DFT results

We ran BLYP+D3(BJ) on the (010) face of monoclinic SiO2 (silicon dioxide) (Cc) (8.8 Å film) (remark: doubtful: it includes the strain energy of another functional's geometry) and found that its surface energy is 1.85 J/m². Measurements on SiO2 (phase not stated) find a mean surface energy of 0.287 J/m².
We ran PBE on the (001) B33 ZrNi surface (4.1 Å film) and found that its surface energy is 1.78 J/m².
When the (010) monoclinic AlBP2 surface (Cm) (8.3 Å film) is calculated with WC (remark: doubtful: it includes the strain energy of another functional's geometry), the surface energy is 0.82 J/m².
We ran PBE on the (001) face of orthorhombic BaSi (barium monosilicide) (Cmcm) (4.1 Å film) (remark: doubtful: it includes the strain energy of another functional's geometry) and found that its surface energy is 0.50 J/m².
When the (010) surface of RbKRe4As4 (C2/m) (5.9 Å film) is calculated with PET-OMat-S (machine-learned potential), the surface energy is 1.29 J/m².
When the (100) beta-gallia surface (18.2 Å film) is calculated with PBEsol (remark: doubtful: it includes the strain energy of another functional's geometry), the surface energy is 0.67 J/m².
We ran PET-OMAD-S (machine-learned potential) on the (100) surface of LiAg3 (I4/mmm) (8.0 Å film) and found that its surface energy is 0.98 J/m².
When the (010) monoclinic Cd3ZnO4 surface (C2/m) (4.9 Å film) is calculated with PBE, the surface energy is 1.15 J/m².
When the (110) tetragonal Fe2CoNi surface (P4/mmm) (6.2 Å film) is calculated with MEAM (force field), the surface energy is 2.12 J/m².
We ran PBE on the (110) orthorhombic Ti2N2O surface (Cmc2_1) (15.4 Å film) (remark: doubtful: it includes the strain energy of another functional's geometry) and found that its surface energy is 1.13 J/m².
We ran PBEsol on the (001) face of orthorhombic PbF2 (lead difluoride) (P2_12_12_1) (12.1 Å film) and found that its surface energy is 0.31 J/m².
We ran PBE on the (11-20) hexagonal YGa2 surface (P6/mmm) (6.3 Å film) and found that its surface energy is 1.19 J/m².
When the (100) face of orthorhombic ZrTiO4 (zirconium titanate) (Pmma) (7.8 Å film) is calculated with MACE-MPA-0 (machine-learned potential), the surface energy is 0.58 J/m².
We ran r2SCAN on the (110) surface of MgTaN2 (P4/mmm) (8.7 Å film) and found that its surface energy is 1.35 J/m².
When the (11-20) rhombohedral NaTiAsCl surface (R3m) (5.2 Å film) is calculated with LDA, the surface energy is 0.52 J/m².
When the (100) surface of Co3Cu (I4/mmm) (7.0 Å film) is calculated with PBEsol, the surface energy is 2.54 J/m².
We ran optB88-vdW on the (11-20) surface of SiC (P3m1) (7.7 Å film) (remark: doubtful: it includes the strain energy of another functional's geometry) and found that its surface energy is 2.93 J/m². Measurements on SiC (hexagonal, P63mc) find a mean surface energy of 3 J/m².
We ran MS2 on the (100) tetragonal CaNiGeH surface (P4/nmm) (3.9 Å film) (remark: doubtful: it includes the strain energy of another functional's geometry) and found that its surface energy is 1.06 J/m².
We ran PBE on the (010) surface of TiNbSi4 (Amm2) (3.5 Å film) (remark: doubtful: it includes the strain energy of another functional's geometry) and found that its surface energy is 2.04 J/m².
We ran rigid-ion Morse (force field) on the (001) surface of GeSiO4 (P21/c) (9.4 Å film) and found that its surface energy is 2.06 J/m².
We ran r2SCAN on the (110) B2 CoFe surface (Pm-3m) (12.1 Å film) and found that its surface energy is 2.67 J/m².
When the (11-20) rhombohedral AlB4As5 surface (R3m) (7.0 Å film) is calculated with PBEsol, the surface energy is 1.07 J/m².
We ran PBEsol on the (10-10) hexagonal AuZnGa surface (P-62m) (12.5 Å film) and found that its surface energy is 0.97 J/m².
When the (100) monoclinic Au5CuSn6 surface (C2/m) (6.6 Å film) is calculated with MACE-MPA-0 (machine-learned potential), the surface energy is 0.54 J/m².